First-principles data

Within transition-state theory on RPBE with r2SCAN+rVV10's prefactor, a single Nb adatom on Cu(100) (remark: the same calculation in r2SCAN+rVV10 missed its lab check on barriers; the prefactor is assumed, and may be tenfold off) is found to have an atomic exchange rate per path, adatom with surface atom, at 25 °C of 1600 s⁻¹, an atomic exchange rate per path, adatom with surface atom, at 100 °C of 110000 s⁻¹, an atomic exchange rate per path, adatom with surface atom, at 250 °C of 1.5e+07 s⁻¹ and an atomic exchange rate per path, adatom with surface atom, at 400 °C of 2.3e+08 s⁻¹.